DFT results

| formula | space group | case | theory | result |
|---|---|---|---|---|
| Cu3Ga2VO6 | No. 193 | - | r2SCAN+U | computed least direct gap 1.55 eV |
| Ag2CuTaS4 | Pmn21 | - | r2SCAN+rVV10 | net moment 0.00 μB per atom |
| RuOs | No. 51 | - | r2SCAN meta-GGA | resistivity at 300 K of a square wire 8 nm wide in r2SCAN 11.9 μΩ cm |
| Bi2Ge4Se7 | Cm | - | r2SCAN+D4 | computed band gap 0.61 eV |
| HgZnSiSe4 | No. 82 | - | r2SCAN+rVV10 | net moment 0.00 μB per atom |
| Li6Mg2SnSe6 | R-3 | carriers: holes | HSE06 hybrid DFT | hole mass in HSE06, in the lightest direction 0.94 mₑ; hole mass in HSE06, in the heaviest direction 1.75 mₑ; assured density-of-states mass of the holes in HSE06 4.09 mₑ; complexity factor of the holes in HSE06 7.1; assured complexity factor of the holes in HSE06 7.1; least vertical distance from the holes' band to the next, near its edge, in HSE06 0.71 eV |
| La2GeBr2 | No. 166 | temperature: 300 | Boltzmann equation in PET-MAD, on a structure that the potential relaxed and DFT didn't | mean lattice thermal conductivity at 300 K by the Boltzmann equation in a learned potential 2.57 W/(m K); lattice thermal conductivity in its best direction at 300 K by the Boltzmann equation in a learned potential 3.72 W/(m K); lattice thermal conductivity in its worst direction at 300 K by the Boltzmann equation in a learned potential 0.27 W/(m K); ratio of the best direction's lattice thermal conductivity to the worst's at 300 K by the Boltzmann equation in a learned potential 13.87; mean lattice thermal conductivity with one isotope of each element at 300 K by the Boltzmann equation in a learned potential 2.59 W/(m K); mean width of the phonons, as a share of their frequency, at 300 K by the Boltzmann equation in a learned potential 1.40 % |
| Al2Si2O7 | C2/c | temperature: 300 | r2SCAN meta-GGA | lattice thermal conductivity in its best direction at 300 K by the Boltzmann equation in r2SCAN 24.00 W/(m K); mean lattice thermal conductivity with one isotope of each element at 300 K by the Boltzmann equation in r2SCAN 21.69 W/(m K); share of the heat-carrying phonons' scattering that is by four-phonon collisions at 300 K by the Boltzmann equation in r2SCAN 8.3 %; free path beyond which half of the heat is carried at 300 K by the Boltzmann equation in r2SCAN 132.8 nm; lattice thermal conductivity along a at 300 K by the Boltzmann equation in r2SCAN 21.01 W/(m K); lattice thermal conductivity along b at 300 K by the Boltzmann equation in r2SCAN 19.92 W/(m K) |